| Compound | Case | Method | Remark | Total IR intensity of their stretching modes before the reaction step (electric field normal to the surface) [km/mol] |
|---|---|---|---|---|
| (101) surface of α-cristobalite SiO2 with 4.9 Q³ silanols/nm² | those unreacted O-H bonds that were held in place (4 per cell) around the step Hf-O-H* + InMe3 → Hf-O-InMe2* + CH4 (earlier: HfCl4 binds at O-H and loses Cl as HCl, then H2O replaces the grafted group's Cl with OH, releasing HCl (three times)), 1.6 nm² cell | finite-field PBEsol | not checked against measurements; noisy force constants; each bond is taken as a local mode | 32 |